First-principles data

| crystal | system | functional | remark | result |
|---|---|---|---|---|
| Si0.5Ge0.5(100)-(2×1), with one H on each dimer atom | etch step (*Ge)2(*SiH)Ge• + ClF3(g) → (*Ge)2(*SiH)GeF + ClF2(g) (the dangling bond taking F from ClF3), 1.22 nm² cell | RPBE//r2SCAN+rVV10 | r2SCAN+rVV10 missed its lab check on barriers; a structure isn't fully relaxed; no saddle was found; one random arrangement of the alloy; other bonds change too; semilocal DFT tends to lower or remove radicals' barriers | overall activation energy (maximum energy rise from any state to any later state, desorption included) 1.80 eV |
| gaseous BH2F | name: fluoroborane | binary-encounter-Bethe (BEB) theory on G0W0 levels//ωB97X-D3(BJ) | not checked against measurements | 200 eV total electron ionisation (EI) cross-section 3.04 Å²; 500 eV total electron ionisation (EI) cross-section 1.91 Å²; 1000 eV total electron ionisation (EI) cross-section 1.19 Å² |
| phosphosilicate glass with one P to eight Si (modelled as Si32P4O74) | reaction P-O + CH3OH → P-OCH3 + H-O of one molecule with one P-O bond, at one 1.56 Å bond picked as typical, with the attacked P bonded to 4 O, and the leaving O to 1 P and 1 Si at an angle of 144° to the bond | r2SCAN+rVV10 | this method missed its lab check on reaction energies; the glass is a bond-switching model | energy change on reaction, starting from the free gas and the gas-free glass (negative when favoured) -0.13 eV |
| H-transfer step from adsorbed CH₃CHNH to the Pt(111) surface, CH₃CHNH* → CH₃CNH* + H* | - | rev-vdW-DF2 | - | C–H distance in the transition state, breaking bond 1.35 angstrom; rigid-slab imaginary frequency at the first-order saddle point, given as a positive number 766 cm-1; net atomic Bader charges summed over the adsorbate in the transition state 0.03 e; zero-point vibrational energy correction to the forward reaction barrier -0.19 eV |